When alumotantite (AlO$_4$Ta) (-1% isotropic strain within the (001) plane) is calculated with LDA (remark: doubtful), the electron effective mass is 0.83 m_e.
When rhombohedral CHfSiTi [R3m] (+3% isotropic strain within the (0001) plane) is calculated with CHGNet 0.3.0 (machine-learned potential), the energy relative to the unstrained cell is 14.13 meV/atom and the mean in-plane stress, positive in tension is 4.911 GPa.
We ran PBEsol on orthorhombic CuLaO$_3$Rb [Imm2] (pressurized to 4 GPa) and found that its longest distance from La to its first shell of neighbours is 2.688 Å and its change in volume is -3.715 %.
We ran PBEsol on a sheet of MoSSe (+1% uniaxial strain in its plane, at right angles to a shortest lattice vector) and found that its energy relative to the unstrained cell is 1.001 meV/atom and its uniaxial stress, positive in tension is 1.196 N/m.
We ran PBE on trigonal C$_4$Mo$_3$Ta$_3$ [P3m1] (-0.8% isotropic strain within the (0001) plane) and found that its volume is 12 Å³/atom.
We ran SevenNet-l3i5 (machine-learned potential) on hexagonal Co$_6$NiPt [P$\bar{6}$m2] (uniaxial strain ε = -0.8% along [0001]) and found that its energy relative to the unstrained cell is 0.797 meV/atom and its uniaxial stress, positive in tension is -2.779 GPa.
We ran MEAM (force field) on cubic CoPd [Pm$\bar{3}$m] and found that its energy relative to the P3m1 structure is -12.49 meV/atom.
When trigonal AlBP$_2$ [P3m1] is calculated with LDA (VWN), the calculated band gap is 0.4 eV.
We ran PW91 on orthorhombic MoNbW$_2$ [Pmmm] (-1.5% isotropic strain within the (001) plane) and found that its density of states within about 0.2 eV of the Fermi level is 0.442 states/eV per atom and its mean Fermi velocity is 7.405 10⁵ m/s.
We ran r2SCAN on rhombohedral Al$_2$LaLuO$_6$ [R32] (-1.2% isotropic strain within the (0001) plane) and found that its volume is 10 Å³/atom.
When a two-dimensional (2D) nanosheet of Br$_2$Fe is calculated with RPBE (remark: without LO-TO splitting), the highest zone-center phonon is 212 cm-1.
We ran PBEsol on orthorhombic HfO$_8$Sn$_3$ [Pmmm] (remark: without LO-TO splitting) and found that its highest zone-center phonon is 761 cm-1.